First-principles data

According to r2SCAN+SOC, the (110) surface of MgHfZrAg [P4mm] (11.1 Å film) has an electron work function of 3.80 eV.
At the PBEsol level, an ordered MnP0.5As0.5(010) slab [Pmn21] (10.6 Å thick film) shows an electron work function of 4.72 eV.